Simulation summary

According to r2SCAN meta-GGA, a Ga4 Pd1 Ru3(112) slab (Pmmm) has a surface energy σ of 1.7 J m⁻². According to r2SCAN meta-GGA, the (211) surface of half-Heusler LiMgP (F-43m) has a surface energy σ of 1.1 J m⁻². According to r2SCAN meta-GGA, an Al3 B2 Fe5(110) slab (P4/mbm) has a surface energy σ of 2.0 J m⁻². According to r2SCAN+rVV10, a Se1 Te3(001) slab (C2/m) has a surface energy σ of 0.2 J m⁻². According to r2SCAN meta-GGA, the (110) surface of ZrMn4Ni15 (P4/mmm) has a surface energy σ of 2.4 J m⁻². At the r2SCAN+rVV10 level, the (31-1) surface of Bi5In2O12 (C2/m) (remark: perhaps lowered by a distortion) shows a surface energy σ of 0.6 J m⁻². According to r2SCAN meta-GGA, a Fe1 Mo5 Ta6(011) slab (Immm) has a surface energy σ of 3.2 J m⁻². According to r2SCAN+rVV10, a Ge1 N2 Sc3(10-10) slab (P63/mmc) has a surface energy σ of 1.6 J m⁻². At the r2SCAN meta-GGA level, the (21-30) surface of GdHg3 (P63/mmc) shows a surface energy σ of 0.7 J m⁻². According to r2SCAN meta-GGA, a hexagonal HoPdAl(11-20) slab has a surface energy σ of 1.4 J m⁻². At the r2SCAN meta-GGA level, an Ag2 B2 Se3 Te1(210) slab (C2) shows a surface energy σ of 0.3 J m⁻². At the r2SCAN meta-GGA level, a Co2 Fe1 Mn1(110) slab (Fm-3m) shows a surface energy σ of 2.6 J m⁻². According to r2SCAN meta-GGA, the (102) surface of Ag2AlBS4 (I-4) has a surface energy σ of 0.5 J m⁻². At the r2SCAN meta-GGA level, a Fe4 Ni5(301) slab (I4/mmm) shows a surface energy σ of 2.2 J m⁻². At the r2SCAN meta-GGA level, a SC16 gallium(III) arsenide(111) slab shows a surface energy σ of 0.7 J m⁻². Measurements on GaAs (zinc-blende, F-43m) find a surface energy of 0.86 J/m² ((110) face). At the r2SCAN meta-GGA level, a Mn4 Os1 V5(110) slab (P4/mmm) shows a surface energy σ of 2.4 J m⁻². At the r2SCAN meta-GGA level, an Au1 Ca2 Si2(011) slab (Immm) shows a surface energy σ of 0.8 J m⁻². At the r2SCAN meta-GGA level, a S8 Zr21(110) slab (I4/m) shows a surface energy σ of 1.6 J m⁻². At the r2SCAN meta-GGA level, the (131) surface of CaSc4O6 (C2/m) shows a surface energy σ of 1.0 J m⁻². According to r2SCAN meta-GGA, an Al3 Mn4 V2(11-21) slab (P-3m1) has a surface energy σ of 2.0 J m⁻². According to r2SCAN meta-GGA, a Heusler Ni2MnSb(331) slab has a surface energy σ of 1.2 J m⁻². According to r2SCAN meta-GGA, a Mn3 Ta1(10-11) slab (P3m1) has a surface energy σ of 2.5 J m⁻². At the r2SCAN meta-GGA level, a Fe1 O6 Sr3(001) slab (P21/c) shows a surface energy σ of 0.5 J m⁻². At the r2SCAN+rVV10 level, the (201) surface of AcAgBi2 (P4/nmm) shows a surface energy σ of 0.9 J m⁻². According to r2SCAN+rVV10, a Bi1 Sb1 Te4 Tl2(10-1) slab (P2/m) has a surface energy σ of 0.3 J m⁻². According to r2SCAN meta-GGA, a Ba1 N2 Th1(11-20) slab (P63/mmc) has a surface energy σ of 0.8 J m⁻². According to r2SCAN meta-GGA, a Cr2 Zr1(021) slab (Cmcm) has a surface energy σ of 1.9 J m⁻². At the r2SCAN meta-GGA level, a Cd1 Co1 Gd4(331) slab (F-43m) shows a surface energy σ of 1.1 J m⁻². According to r2SCAN meta-GGA, the (001) surface of RbGd2CuTe4 (Cmcm) has a surface energy σ of 0.3 J m⁻². At the r2SCAN+rVV10 level, an Ag2 Bi2 La1(111) slab (Cmcm) shows a surface energy σ of 0.9 J m⁻². According to r2SCAN meta-GGA, the (331) surface of Dy4CoCd (F-43m) (no spin) has a surface energy σ of 1.2 J m⁻². According to r2SCAN meta-GGA, a Bi3 Cu1 Hf5(10-10) slab (P63/mcm) has a surface energy σ of 0.9 J m⁻².